Simulation summary

Calculations on hydroxylated α-Al2O3(0001) (15.3 bridging OH per nm²) with adsorbed BCl3 (undissociated, 0.73 molecules/nm²) with r2SCAN+rVV10 (remark: a bond of the surface opens) yield a deformation energy of the surface of 1.37 eV, a deformation energy of the adsorbate of 2.09 eV, an interaction energy of the deformed adsorbate and surface of -4.95 eV, a nonlocal dispersion term of the adsorption energy of -0.35 eV, a zero-point energy change on adsorption of 0.03 eV and a highest harmonic wavenumber of the adsorbate of 945 cm-1.

With r2SCAN+rVV10, we obtain for HCl adsorbed on hydroxylated monoclinic ZrO2(-111), with 2.3 terminal OH, 2.3 bridging OH and 2.3 H2O per nm² (coverage 0.75 per nm², intact) (remark: at best metastable, as a reacted form is lower in r2SCAN+rVV10) a deformation energy of the surface of 0.20 eV, a deformation energy of the adsorbate of 0.06 eV, an interaction energy of the deformed adsorbate and surface of -0.72 eV, a nonlocal dispersion term of the adsorption energy of -0.14 eV, a zero-point energy change on adsorption of 0.05 eV and a highest harmonic wavenumber of the adsorbate of 2107 cm-1.

Calculations on TiCl4 on the hydroxylated (111) surface of cubic bixbyite In2O3, 3.4 bridging OH nm⁻² (undissociated, 0.56 molecules/nm²) with r2SCAN+rVV10 (remark: a bond of the surface opens) yield a deformation energy of the surface of 4.18 eV, a deformation energy of the adsorbate of 2.60 eV, an interaction energy of the deformed adsorbate and surface of -9.56 eV, a nonlocal dispersion term of the adsorption energy of -0.55 eV, a zero-point energy change on adsorption of 0.03 eV and a highest harmonic wavenumber of the adsorbate of 917 cm-1.

Calculations on SiH2(NMe2)2 adsorbed on bare Co(0001) (undissociated, 1.19 molecules/nm²) with r2SCAN+rVV10 (remark: at best metastable, as a reacted form is lower in r2SCAN+rVV10) yield a deformation energy of the surface of 0.17 eV, a deformation energy of the adsorbate of 1.75 eV, an interaction energy of the deformed adsorbate and surface of -4.70 eV and a nonlocal dispersion term of the adsorption energy of -0.77 eV.